DFT results

amorphous oxide with a metal composition of In:Ga:Zn = 3:1:2, O atom (bonded to 3 In; 3.13 Å from the defect) at an O vacancy holding two H (charge 0; as two H on metals; the missing O was bonded to 2 In, 1 Ga and 1 Zn; nearest metals In at 2.1 Å, In at 2.1 Å, Ga at 2.3 Å, Zn at 2.8 Å and Ga at 3.3 Å) by LAK on r2SCAN geometries (remark: such values missed their lab check; a learned potential made the glass; includes a lasting rearrangement of the glass) -> ¹⁷O quadrupolar coupling constant C_Q 3.59 MHz
Ti(N(CH3)2)2(NH2)Cl2 adsorbed on N/Ti-terminated TiN(100) by rev-vdW-DF2 -> shortest Ti–N bond length between adsorbate and surface 2.07 angstrom, shortest bond from adsorbate Ti to surface Ti 3.03 angstrom, shortest N–Ti bond length between adsorbate and surface 2.11 angstrom, shortest Cl–Ti bond length between adsorbate and surface 2.46 angstrom, r_max(Ti–N), adsorbate-internal bonds 2.22 angstrom, r(C–N) within the adsorbate 1.47 angstrom
alpha-quartz SiO2 (P3221), P on O's site, net spin 0 μB at charge +3 and 1 μB at charge +2 by DFT-HSE06 (remark: it has rearranged away from the named sites; one charge is never the lowest (negative U); a lower electronic state was found; an unsure charge correction; one vibration describes it poorly; such barriers missed their lab check, and real ones can be far lower) -> Marcus barrier for electron capture in charge state +3 1.94 eV, classical h⁺ capture barrier (CCD curve crossing, q_initial = +2) 0.22 eV, nonradiative hole capture barrier in the Marcus approximation, charge state +2 before capture 0.12 eV
Gd-Ta co-doped Pbcn HfO2 (3.12 cat.% Gd, 3.12 cat.% Ta), cell and ions relaxed to zero stress, single Hf30GdTaO64 SQS cell by HSE06 on r2SCAN+rVV10 geometries (remark: not checked against measurements; 4f levels left out) -> energy of the highest filled state with respect to the polar Pca2_1 phase's, with the anions as the alignment reference -0.37 eV, conduction band minimum relative to that of the polar Pca21 phase (aligned at the anions) 0.24 eV